SiO2/4H-SiC (polar faces), Si atom (bonded to 1 O at 1.64 Å and 3 C at 1.88 to 1.89 Å; 2.2 Å from the defect's centre; 0.3 Å into the 4H-SiC from the interface at the C face (000-1) of 4H-SiC) at interstitial C (charge 0; 2.4 Å into the 4H-SiC from the interface at the C face (000-1) of 4H-SiC) in a stack
functional: r²SCAN ΔSCF on HSE06 geometries
remark: atoms' shifts narrowly missed their lab check; one small model of the interface; the frozen core made Si's shifts 12% too large in test molecules
Si 2p binding energy shift with respect to the average in the interior of defect-free 4H-SiC: 0.66 eV

Si(110) with an overlayer of SiO2, Si atom (bonded to 5 O at 1.65 to 1.83 Å; 1.8 Å from the defect's centre; 4.7 Å into the amorphous SiO2 from the interface) at an O dangling bond (backed by one Si) (charge -1; 5.8 Å into the amorphous SiO2 from the interface) in a stack
functional: PBEsol ΔSCF on HSE06 geometries
remark: atoms' shifts narrowly missed their lab check; one small model of the interface; atoms move off their sites; the frozen core made Si's shifts 12% too large in test molecules
Si 2p BE shift vs. the same atom without the defect: -1.00 eV
initial-state contribution to the Si 2p core-level shift relative to the same atom without the defect: -0.88 eV
Si 2p ΔBE, final-state part (with defect minus without, same atom): -0.12 eV

silicon-I, gallium–fluorine complex (Ga_Si–F_i), charge 0, atom: Si with 1 F at 1.66 Å and 3 Si at 2.33 Å, 1.7 Å from the defect
functional: HSE06 ΔSCF on r²SCAN geometries
remark: such values missed their lab check; one k-point can split like atoms by about 0.3 eV; the frozen core may make Si's shifts 10 to 20% too large
Si 2p core-level shift relative to the perfect crystal: 1.15 eV